At the r2SCAN with HSE06 band edges level, F on O's site in orthorhombic-I ZrO2 (Pbca) (site 8c at 0.13 0.71 0.37) (remark: further charges may be stable) shows a number of unpaired spins in charge state +1 of 0.00 and a number of unpaired spins in charge state 0 of 1.